monoclinic HfO₂, complex of an In dopant on a Hf site and interstitial H, charge -1, spin 1/2, about C1 symmetry, nucleus: Hf with 7 O at 2.04 to 2.26 Å, 5.65 Å from the atom with the most spin
functional: HSE06
remark: this charge is never the stable one
Voronoi spin population of the atom: 0.009 electrons
d contribution to the site's PAW-sphere spin magnetisation: 0.008 electrons

3C-SiC, Co dopant on a Si site, 3C polytype, charge 0, spin 1/2, about Cs symmetry, nucleus: Si with 4 C at 1.87 to 1.89 Å, 3.13 Å from the atom with the most spin, mean of 2 alike
functional: DD-PBE0 on HSE06 geometries
Voronoi spin population of the atom: 0.013 electrons